First-principles data

The (100) surface of Ag₅Cu₂ intermetallic [C2/m] (film thickness 14.2 Å) was studied in r²SCAN, where its specific surface energy equals 1.24 J/m².

A Bi(Mo) center in A15 Mo₃Al (1 of 24 replaced) was studied in DFT-LDA (remark: doubtful: it includes the strain energy of another functional's geometry), where its ΔE_sub equals 4.16 eV.

Within GGA-PBEsol, In3GaTe4 [R-3m] (remark: without LO-TO splitting) is found to have a highest phonon wavenumber at q = 0 (without LO–TO splitting) of 129 cm^-1.

the P₄N₆O (010) surface [Pnnm] (film thickness 10.3 Å) was studied in PET-OMAD-S (machine-learned potential), where its specific surface energy equals 1.13 J/m².